DFT results

Formula  Case  Functional  Remark  Result
amorphous In-Zn mixed oxide with a molar In-to-Zn ratio of 1:5  Zn atom (bonded to 3 O; to 4 O without the defect; 1.71 Å from the defect) at an O vacancy with one H 2.7 Å away (charge -1; as H on metal; the missing O was bonded to 4 Zn; the metals nearest to the vacant site are Zn at 1.6 Å, Zn at 1.7 Å, Zn at 1.7 Å, Zn at 2.8 Å and Zn at 3.1 Å)  LAK on r²SCAN geometries  such values missed their lab check; a learned potential made the glass; metals trap two of the electrons, and in HSE06 such forms are almost never as stable as charge +1  zinc-67 quadrupolar coupling C_Q 16.9 MHz
the reaction Cu(hfac)(vtms)* → Cu(hfac)* + vtms* on Al-terminated θ-CuAl2(001) precovered with 5.5 C2H5 per nm²  1.83 nm² cell, hfac: hexafluoroacetylacetonate, vtms: vinyltrimethylsilane, SiC5H12  optB88-vdW//rev-vdW-DF2  the same calculation in rev-vdW-DF2 missed its lab check on clean surfaces' barriers; the surface itself rearranges; no saddle was found on the path  maximum energy along the proposed reaction path, relative to the gas-phase reactant 0.00 eV
bare rutile SnO2(110)  C atom (in C5H7O2; bonded to 3 H and C; one of 2 alike) of reacted acetylacetone (enol) (split into C5H7O2 (on Sn) and H (on O)), coverage 0.78 per nm²  r²SCAN ΔSCF on r²SCAN+rVV10 geometries  its lab check passed, but had no case like this; other products may be lower  BE(C 1s) relative to E_vac of the surface prior to adsorption (single-line experimental calibration) 290.84 eV
SiGe (F-43m) with Zn on 3.12% of the Si sites (7.3×10²⁰ cm⁻³)  ordered alloy, periodic array of neutral dopants, at the undoped r2SCAN lattice, no spin-orbit coupling  r2SCAN  not checked against measurements; the band is ill-defined at some k-points; the mass is rough, as the band is strongly mixed  carrier group velocity at the Fermi surface divided by that of the pristine host band, corrected for the array's zone folding 0.95